DFT results

crystal & theory & γ$_{surf}$ [J m-2] & potential at the clearing threshold [eV] & average surface stress f [N/m] & distance from a phase boundary [eV] & segregation energy E$_{seg}$ [eV] \\
\hline
Bi in +2.6% strained Si(001) in the presence of Br (Δμ = −0.45 eV) & VASP (PBE) & 0.717 & -0.980 & -0.0923 & 0.48 & -1.84 \\
I-exposed Si(001) with incorporated Ge at Δμ_I = −0.45 eV & r2SCAN & 0.798 & -1.11 & -0.545 & 0.54 & -0.0243 \\